Simulation summary

rhombohedral Ba<sub>2</sub>PtCu in R3m (-1.5% (0001) biaxial strain) was studied in PET-OMat-S (machine-learned potential), where its strain energy equals 4.026 meV atom⁻¹ and its average in-plane stress (tensile positive) equals -1.143 GPa.